Calculations on cubic silver vanadium telluride Ag3VTe4 (P-43m, no. 215) with DFT-r2SCAN yield a C44 of 6.82 GPa, an isotropic Poisson ratio (VRH) of 0.317, a longitudinal wave velocity of the polycrystalline aggregate of 2.371 km/s, a transverse sound velocity vt of the polycrystalline aggregate of 1.227 km/s and a Debye temperature (elastic) of 127.8 K.
With optB86b-vdW, we obtain for tetragonal titanium vanadium silicide Ti2VSi2 (P4/mbm, no. 127) ([110] axis strained uniaxially by -1%) an electronic density of states near the Fermi level (within about 0.2 eV) of 0.548 states/eV per atom.
Calculations on monoclinic Li2GeSe3 (Cc, no. 9) with DFT-r2SCAN yield a computed lowest direct bandgap of 2.114 eV.
Calculations on orthorhombic calcium lead hafnium oxide CaPbHf2O6 (Imm2, no. 44) with DFT-HSE06 yield a volume per atom of 13.4 Å³ per atom.
Calculations on monoclinic ordered Sn0.75Ge0.25Se (Pm, no. 6) ([010] axis strained uniaxially by -2.25%) with rVV10 yield a lowest optical phonon frequency at Γ (imaginary shown as negative) of 26.92 1/cm.
Calculations on tetragonal ordered Hf0.5Ti0.5Zn (P4mm, no. 99) (in the unit cell of HfTiAg2) with DFT-r2SCAN yield an electronic density of states near the Fermi level (within about 0.2 eV) of 0.663 states/eV per atom and an average Fermi velocity of 3.679 10⁵ m/s.
Calculations on rhombohedral ordered Cd0.6Zn0.4Te (R3m, no. 160) with PET-OMat-S (machine-learned potential) (remark: without LO-TO splitting) yield a top zone-centre optical mode of 176 1/cm.
With LDA+U, we obtain for monoclinic CuAl2Se3Br (Cm, no. 8) an effective mass of electrons of 0.18 m_e.
With DFT-r2SCAN, we obtain for InP2O4Br (P4/mmm) a volume per atom of 13.1 Å³ per atom.
Calculations on orthorhombic intermetallic MoPt5 (Cmmm, no. 65) with DFT-PBEsol yield a Debye temperature (elastic) of 312.8 K.
Calculations on tetragonal indium gallium aluminum arsenide InGa2Al2As5 (I-4m2, no. 119) (+3% strain along [110], no Poisson relaxation) with SevenNet-0 (machine-learned potential) (remark: without LO-TO splitting) yield a top zone-centre optical mode of 319 1/cm.
With GLLB-SC, we obtain for tetragonal beryllium lead zinc sulfide BePbZn2S4 (I-42m, no. 121) a hole effective mass mh* harmonically averaged over directions of 0.571 m_e.